Calculated properties

Calculations on a (100)-oriented Fe$_2$K$_9$S$_7$ surface (No. 198) (terminated by K over KS) with r²SCAN+rVV10 yield a mean of the two principal surface stresses (tension positive) of 0.3 N/m.

Calculations on a (311)-oriented rock-salt lanthanum nitride surface (terminated by half a layer of La over N) with r2SCAN yield a mean of the two principal surface stresses (tension positive) of 0.6 N/m.

Calculations on a (101)-oriented Nb$_2$Bi$_4$O$_{11}$ surface (No. 2) (terminated by 2 O (out of BiO$_2$) over Bi (out of BiO$_2$) and Bi) with r2SCAN yield a mean of the two principal surface stresses (tension positive) of 0.6 N/m.

With r2SCAN, we obtain for the (10-10) surface of SiO2 (P6322) (ending in half a plane of O over Si2O) a mean of the two principal surface stresses (tension positive) of 0.6 N/m.

Calculations on a (001)-oriented RhSb surface (No. 62) (terminated by Sb over Rh) with r2SCAN yield a mean of the two principal surface stresses (tension positive) of 1.9 N/m.

Calculations on a (001)-oriented iron orthogermanate surface (No. 88) (terminated by half a layer of Fe$_2$O$_4$ over Ge, Fe$_2$O$_4$ and Ge) with r²SCAN+U yield a mean of the two principal surface stresses (tension positive) of 0.4 N/m.

Calculations on a (10$\bar{1}$1)-oriented Tb$_5$Sb$_3$ surface (No. 193) (terminated by half a layer of Tb over Sb) with r²SCAN+rVV10 yield a mean of the two principal surface stresses (tension positive) of 1.2 N/m.

With r2SCAN, we obtain for a (001)-oriented RuMgO$_4$ surface (No. 13) (terminated by half a layer of O over half a layer of O, O, MgRu, O, O, O and O) a mean of the two principal surface stresses (tension positive) of -0.4 N/m.

With r2SCAN, we obtain for the (210) surface of BaCu2S2 (Pnma) (ending in Cu over Cu and Ba) a mean of the two principal surface stresses (tension positive) of 0.1 N/m.

With r2SCAN, we obtain for the (-212) surface of Pd13B2 (P-1) (ending in Pd13B2 over Pd13B2) a mean of the two principal surface stresses (tension positive) of 2.4 N/m.

Calculations on the (100) surface of CuMnVO4 (Cmcm) (ending in half a plane of O over CuMnVO2, 2 O and CuMnVO2) with r²SCAN+U yield a mean of the two principal surface stresses (tension positive) of 0.6 N/m.

With r²SCAN+rVV10, we obtain for a (11$\bar{2}$0)-oriented In$_4$CdSb$_4$Se surface (No. 160) (terminated by In4CdSb4Se over In4CdSb4Se) a mean of the two principal surface stresses (tension positive) of 0.4 N/m.

Calculations on a (110)-oriented chalcopyrite copper gallium diselenide surface (No. 122) (terminated by CuGaSe$_2$ over CuGaSe$_2$) with r2SCAN yield a mean of the two principal surface stresses (tension positive) of 0.6 N/m.

With r2SCAN, we obtain for the (100) surface of BiCuOSe (P4/nmm) (ending in BiCuOSe over BiCuOSe) a mean of the two principal surface stresses (tension positive) of -0.1 N/m.

With r2SCAN, we obtain for a (001)-oriented RuMnYGe$_2$ surface (No. 119) (terminated by half a layer of Y over Ge) a mean of the two principal surface stresses (tension positive) of 0.5 N/m.

With r2SCAN, we obtain for a (110)-oriented Zn$_7$Mo surface (No. 225) (terminated by half a layer of Zn over MoZn$_3$) a mean of the two principal surface stresses (tension positive) of 1.8 N/m.

Calculations on a (011)-oriented AlMg$_4$ surface (No. 71) (terminated by Mg over Mg and Al) with r2SCAN yield a mean of the two principal surface stresses (tension positive) of 0.6 N/m.

With r2SCAN, we obtain for the (0001) surface of Ba3SrNb2O9 (P63/m) (ending in half a plane of Sr over 3 O) a mean of the two principal surface stresses (tension positive) of 0.1 N/m.

With r2SCAN, we obtain for a (10$\bar{1}$1)-oriented Zn$_2$Cu$_2$Ca$_3$P$_4$ surface (No. 164) (terminated by Ca (out of CaP) over Cu, P (out of CaP) and P) a mean of the two principal surface stresses (tension positive) of -0.4 N/m.

Calculations on a (101)-oriented In$_2$CoSc$_3$ surface (No. 123) (terminated by Sc over In) with r2SCAN yield a mean of the two principal surface stresses (tension positive) of 1.3 N/m.

With r2SCAN, we obtain for the (101) surface of ZrSnTe (P4/nmm) (ending in Te over Sn) a mean of the two principal surface stresses (tension positive) of 2.4 N/m.

With r2SCAN, we obtain for a (100)-oriented In$_8$Mg surface (No. 139) (terminated by 3 In over MgIn$_2$) a mean of the two principal surface stresses (tension positive) of 1.0 N/m.

With r2SCAN, we obtain for the orthorhombic NdNiGa2 (131) surface (Cmmm) (outermost layer Ni, subsurface Ga) a mean of the two principal surface stresses (tension positive) of 0.5 N/m.

Calculations on the tetragonal NdAu2Ge2 (103) surface (I4/mmm) (outermost layer Au, subsurface Ge) with r2SCAN yield a mean of the two principal surface stresses (tension positive) of 1.6 N/m.

Calculations on a (110)-oriented RhSc$_3$C$_4$ surface (No. 12) (terminated by C over Sc, C and Rh) with r2SCAN yield a mean of the two principal surface stresses (tension positive) of 1.1 N/m.

Calculations on the (110) surface of Ag2MgGeS4 (I-4) (ending in half a plane of AgMg over S) with r2SCAN yield a mean of the two principal surface stresses (tension positive) of 0.4 N/m.

With r2SCAN, we obtain for the (010) surface of TaPt3 (Pmmn) (ending in half a plane of Pt over TaPt) a mean of the two principal surface stresses (tension positive) of 2.0 N/m.

Calculations on a (100)-oriented V$_3$Mg$_2$O$_8$ surface (No. 12) (terminated by Mg over 2 O) with r²SCAN+U yield a mean of the two principal surface stresses (tension positive) of -3.4 N/m.

Calculations on a (011)-oriented KPrS$_2$O$_8$ surface (No. 2) (terminated by K over O) with r2SCAN yield a mean of the two principal surface stresses (tension positive) of 0.7 N/m.

Calculations on a (11$\bar{2}$0)-oriented In$_4$CdAs$_4$Se surface (No. 160) (terminated by In4CdAs4Se over In4CdAs4Se) with r²SCAN+rVV10 yield a mean of the two principal surface stresses (tension positive) of 0.5 N/m.

Calculations on the orthorhombic EuNi2P4 (111) surface (Fddd) (outermost layer Eu, subsurface 2 P) with r2SCAN yield a mean of the two principal surface stresses (tension positive) of 0.3 N/m.

Calculations on a (121)-oriented C$_{10}$H$_{12}$Br$_{10}$S$_8$ surface (No. 2) (terminated by H over H and C$_3$H$_2$S$_4$Br$_4$) with r²SCAN+rVV10 yield a mean of the two principal surface stresses (tension positive) of 0.0 N/m.